First-principles data

Task: estimate the HSE06 result for the Ge_In defect in HfIn2 [P4/mmm] (site fraction 1/16).
Answer: substitution energy -0.24 eV

Task: estimate the PBEsol result for a (10-10) slab of wurtzite lithium bromide (film thickness 7.2 Å).
Answer: ionization energy 7.16 eV

Q: What does optB86b-vdW give for an isolated sheet of NbWSnS6 [Cm] (layer count 2)?
A: The density of states within about 0.2 eV of the Fermi level is 0.389 states/eV per atom.

Q: What does HSEsol give for the neutral V_Mg defect in Mg2BiO4 [I4_1/amd] (28-atom supercell) (remark: doubtful: the run may have ended in a false, metastable or unconverged electronic or spin state)?
A: The density of states within about 0.4 eV of the Fermi level is 0.131 states/eV per atom.

Q: What does r²SCAN give for a (110) slab of TiVMoCo [P4mm] (film thickness 4.3 Å)?
A: The density of states within about 0.2 eV of the Fermi level is 1.085 states/eV per atom.

Q: What does r²SCAN give for a (001) slab of TiW2 [I4/mmm] (film thickness 9.5 Å)?
A: The work function is 3.99 eV.

Q: What does HSE06 give for CsSrBiBr6 [P312] (remark: doubtful)?
A: The hole mass (harmonic mean over directions) is 9.175 m_e.

Q: What does PBEsol give for CoPt2Ni3 [P3m1]?
A: The net moment is 0.73 μB/atom.

Q: What does HSE06 give for a (11-20)-oriented film of HgZnS2 (roughly 8 angstroms thick, using the ordered phase's crystallographic axes, outermost sulfur atoms replaced by selenium)?
A: The ionization energy is 6.33 eV.

Task: estimate the BEEF-vdW result for a neutral Sn vacancy in CdSnS2 [P4/mmm] (32-atom cell).
Answer: density of states within about 0.4 eV of the Fermi level 0.211 states/eV per atom

Task: estimate the PET-OMat-S (machine-learned potential) result for YNi2Cu [R-3m].
Answer: bulk modulus 96 GPa

Task: estimate the HISS result for the neutral H_i defect in Ca4HfNb3N8 [R-3m] (32-atom supercell).
Answer: density of states within about 0.4 eV of the Fermi level 0.198 states/eV per atom